1. Pd2In3 in P-3m1, trigonal: r2SCAN α_sol (flat surface) 39 %, −Re(ε)/Im(ε) at a wavelength of 800 nm 0.00, 800 nm reflectivity 55 %, visible light transmission (VLT) at 10 nm film thickness 23 %
2. TiAl3-type TaPd3: r2SCAN α_sol (flat surface) 47 %, −Re(ε)/Im(ε) at a wavelength of 633 nm 0.00, 633 nm reflectivity 53 %, visible light transmission (VLT) at 10 nm film thickness 16 %, difference in %R between polarizations (λ = 633 nm) 3 points, intermediate principal plasma energy normalized to the largest 1
3. ScNi4B in P6/mmm: r2SCAN α_sol (flat surface) 35 %, −Re(ε)/Im(ε) at a wavelength of 250 nm 0.30, 250 nm reflectivity 44 %, visible light transmission (VLT) at 10 nm film thickness 21 %
4. LuPd2Cd in Fm-3m: r2SCAN α_sol (flat surface) 28 %, −Re(ε)/Im(ε) at a wavelength of 633 nm 0.84, 633 nm reflectivity 58 %, visible light transmission (VLT) at 10 nm film thickness 54 %, difference in %R between polarizations (λ = 633 nm) 0 points, average interband ε_2 from 800 to 2500 nm 12.2
5. LiGe in P2/m, monoclinic: r2SCAN α_sol (flat surface) 29 %, −Re(ε)/Im(ε) at a wavelength of 633 nm 1.21, 633 nm reflectivity 67 %, visible light transmission (VLT) at 10 nm film thickness 29 %, difference in %R between polarizations (λ = 633 nm) 54 points, intermediate principal plasma energy normalized to the largest 0.81
6. PtSn4-type IrSn4: r2SCAN α_sol (flat surface) 40 %, −Re(ε)/Im(ε) at a wavelength of 633 nm 0.00, 633 nm reflectivity 56 %, visible light transmission (VLT) at 10 nm film thickness 15 %, difference in %R between polarizations (λ = 633 nm) 3 points, average interband ε_2 from 800 to 2500 nm 37.3
7. Cs2AuSn2 in Cmcm, orthorhombic: r2SCAN α_sol (flat surface) 56 %, −Re(ε)/Im(ε) at a wavelength of 555 nm 0.00, 555 nm reflectivity 45 %, visible light transmission (VLT) at 10 nm film thickness 41 %, difference in %R between polarizations (λ = 555 nm) 42 points
8. SrCu2As2 in I4/mmm, tetragonal: r2SCAN α_sol (flat surface) 52 %, −Re(ε)/Im(ε) at a wavelength of 532 nm 0.00, 532 nm reflectivity 48 %, visible light transmission (VLT) at 10 nm film thickness 48 %, difference in %R between polarizations (λ = 532 nm) 37 points
9. Nb2CSe2 in P-3m1, trigonal: r2SCAN α_sol (flat surface) 52 %, −Re(ε)/Im(ε) at a wavelength of 633 nm 0.00, 633 nm reflectivity 41 %, visible light transmission (VLT) at 10 nm film thickness 36 %
10. RhIrO4 in P2/c: r2SCAN α_sol (flat surface) 62 %, visible light transmission (VLT) at 200 nm film thickness 0.0 %
11. Ca2Mg3Ag in P6_3/mmc, hexagonal: r2SCAN α_sol (flat surface) 21 %, −Re(ε)/Im(ε) at a wavelength of 300 nm 0.64, 300 nm reflectivity 42 %, visible light transmission (VLT) at 10 nm film thickness 47 %
12. CsBaSn4 in F-43m, cubic: r2SCAN α_sol (flat surface) 25 %, −Re(ε)/Im(ε) at a wavelength of 555 nm 0.99, 555 nm reflectivity 63 %, visible light transmission (VLT) at 10 nm film thickness 46 %, difference in %R between polarizations (λ = 555 nm) 0 points, intermediate principal plasma energy normalized to the largest 1
13. Ti2Pd3AgIn2 in Pn-3m, cubic: r2SCAN α_sol (flat surface) 48 %, −Re(ε)/Im(ε) at a wavelength of 633 nm 0.00, 633 nm reflectivity 43 %, visible light transmission (VLT) at 10 nm film thickness 25 %, difference in %R between polarizations (λ = 633 nm) 0 points, intermediate principal plasma energy normalized to the largest 1
14. NaCu4Sb2 in R-3m, rhombohedral: r2SCAN α_sol (flat surface) 51 %, −Re(ε)/Im(ε) at a wavelength of 555 nm 0.00, 555 nm reflectivity 45 %, visible light transmission (VLT) at 10 nm film thickness 31 %, difference in %R between polarizations (λ = 555 nm) 2 points, intermediate principal plasma energy normalized to the largest 1
15. CaMg2 in Fd-3m, cubic: r2SCAN α_sol (flat surface) 19 %, −Re(ε)/Im(ε) at a wavelength of 250 nm 1.04, 250 nm reflectivity 54 %, visible light transmission (VLT) at 10 nm film thickness 53 %, difference in %R between polarizations (λ = 250 nm) 0 points
16. AgSnSb3Te3 in R3m: r2SCAN+rVV10 α_sol (flat surface) 21 %, −Re(ε)/Im(ε) at a wavelength of 633 nm 0.93, 633 nm reflectivity 81 %, visible light transmission (VLT) at 10 nm film thickness 10 %, difference in %R between polarizations (λ = 633 nm) 0 points, average interband ε_2 from 800 to 2500 nm 100.8